trigonal ordered NbSe0.25S1.75 [P3m1] | LDA (remark: doubtful: it includes the strain energy of another functional's geometry) | ΔH_mix relative to NbSe2 (P-3m1) and NbS2 (P-3m1) 0.427 meV atom⁻¹
monoclinic ordered NbSe0.75S1.25 [Cm] | optB88-vdW (remark: doubtful: it includes the strain energy of another functional's geometry) | ΔH_mix relative to NbSe2 (P-3m1) and NbS2 (P-3m1) -0.166 meV atom⁻¹